compound & space group & functional & result \\
\hline
MgLuPd$_4$In$_2$ & No. 166 & MACE-MPA-0 (machine-learned potential) & elastic stiffness coefficient c$_{44}$ 21.09 GPa; ν$_{VRH}$ 0.386; longitudinal acoustic velocity (polycrystalline average) 3.680 km/s; transverse elastic wave velocity in the polycrystal 1.585 km/s; Debye temperature derived from elastic moduli 203.4 K \\
NaGeP & No. 160 & PET-OMat-S (machine-learned potential) & elastic stiffness coefficient c$_{44}$ 14.60 GPa; ν$_{VRH}$ 0.232; longitudinal acoustic velocity (polycrystalline average) 4.735 km/s; transverse elastic wave velocity in the polycrystal 2.796 km/s; Debye temperature derived from elastic moduli 328.0 K \\
CoPt$_3$Ni$_{12}$ & No. 123 & PET-OMat-S (machine-learned potential) & elastic stiffness coefficient c$_{44}$ 120.3 GPa; ν$_{VRH}$ 0.308; longitudinal acoustic velocity (polycrystalline average) 5.218 km/s; transverse elastic wave velocity in the polycrystal 2.747 km/s; Debye temperature derived from elastic moduli 401.8 K \\
AuScO2 & R-3m & SevenNet-l3i5 (machine-learned potential) & elastic stiffness coefficient c$_{44}$ 18.78 GPa; ν$_{VRH}$ 0.378; longitudinal acoustic velocity (polycrystalline average) 4.737 km/s; transverse elastic wave velocity in the polycrystal 2.099 km/s; Debye temperature derived from elastic moduli 290.7 K \\
NbSi$_7$C$_3$Ge$_5$ & No. 160 & PET-MAD-S 1.6 (machine-learned potential) & elastic stiffness coefficient c$_{44}$ 42.38 GPa; ν$_{VRH}$ 0.295; longitudinal acoustic velocity (polycrystalline average) 6.509 km/s; transverse elastic wave velocity in the polycrystal 3.511 km/s; Debye temperature derived from elastic moduli 451.3 K \\
Ni9AuSn2 & P4/mmm & PET-OMat-S (machine-learned potential) & elastic stiffness coefficient c$_{44}$ 87.35 GPa; ν$_{VRH}$ 0.328; longitudinal acoustic velocity (polycrystalline average) 4.948 km/s; transverse elastic wave velocity in the polycrystal 2.505 km/s; Debye temperature derived from elastic moduli 357.5 K \\
Ir$_7$Pd$_2$ & No. 162 & PET-OMat-S (machine-learned potential) & elastic stiffness coefficient c$_{44}$ 129.0 GPa; ν$_{VRH}$ 0.283; longitudinal acoustic velocity (polycrystalline average) 4.946 km/s; transverse elastic wave velocity in the polycrystal 2.720 km/s; Debye temperature derived from elastic moduli 368.8 K \\
ScNi$_2$Cd & No. 225 & DFT-r2SCAN & elastic stiffness coefficient c$_{44}$ 69.02 GPa; ν$_{VRH}$ 0.372 \\